monoclinic SnPt₃Se₈ (P2/m, No. 10), neutral Se on the Pt site (site 3 of 3), 24-site supercell by r2SCAN+D3(BJ) => mean outward NN displacement Δr around the defect 0.143 angstrom, largest displacement of a host atom 0.148 angstrom
orthorhombic BaZnIn₄(1 1 0) (Cmcm, No. 63), 13.5-Å-thick slab by HSE06 => density of states within about 0.2 eV of the Fermi energy 0.340 states/eV per atom
BaPt₄Si₄, (100) thin film, ca. 13 Å thick, in the ordered crystal's own setting by HSE06 => WF 4.2 eV
tetragonal Ta₅W₄Al(1 1 0) (P4/mmm, No. 123), 4.6-Å-thick slab by r2SCAN => WF 4.8 eV
tetragonal Zr₅Fe₄Rh(1 0 1) (P4/mmm, No. 123), 6.2-Å-thick slab by SevenNet-l3i5 (machine-learned potential) => surface energy σ 1.9 J m-2
orthorhombic BaPt₃As(1 1 0) (Cmcm, No. 63), 10.9-Å-thick slab by HSE12s (remark: doubtful: it includes the strain energy of another functional's geometry) => surface energy σ 0.6 J m-2
cubic MnRuCoGa(1 1 0) (F4̄3m, No. 216), 4.1-Å-thick slab by HSE06 => density of states within about 0.2 eV of the Fermi energy 0.345 states/eV per atom, DOS spin polarization near EF -5.40 %, maximum local spin moment 4.423 Bohr magnetons
trigonal BaSrCu₂Si₂(112̄0) (P3̄m1, No. 164), 6.1-Å-thick slab by HSE06 => density of states within about 0.2 eV of the Fermi energy 0.433 states/eV per atom
orthorhombic Tl₄InI₅(0 1 0) (Immm, No. 71), 10.3-Å-thick slab by r2SCAN => CBM depth below vacuum 2.8 eV
chalcopyrite CuBSe₂, Zr-on-Cu substitution, 1 in every 8 substituted by r2SCAN => lattice constant a 5.360 angstrom, c 9.689 angstrom, mean dopant–neighbour distance over the 4 closest atoms 2.548 angstrom, relative change in volume per atom 2.949 %
tetragonal ZrTiFe₂ (P4/mmm, No. 123) by EAM (force field) (remark: without LO-TO splitting) => highest-frequency Γ mode without LO–TO splitting 261 cm-1
orthorhombic MnFeB₃ (Cmcm, No. 63) by r2SCAN+rVV10 (remark: doubtful: it includes the strain energy of another functional's geometry) => formation energy per atom -0.3 eV/atom
tetragonal Mg₂Sc₃Cu(1 1 0) (P4/mmm, No. 123), 6.9-Å-thick slab by LDA (remark: doubtful) => density of states within about 0.2 eV of the Fermi energy 1.280 states/eV per atom
rhombohedral TlO₃Cl(112̄0) (R3m, No. 160), 6.0-Å-thick slab by GAM => E_vac − E_VBM 6.6 eV
AgTeI (C2/m) by HISS+SOC (remark: doubtful) => CBM effective mass 0.24 m0
rhombohedral In₄Al₃P₆As (R3m, No. 160) by HSE06 => calculated largest energy gap near the Fermi level 1.872 eV, calculated energy separation between the highest filled and lowest empty states 1.872 eV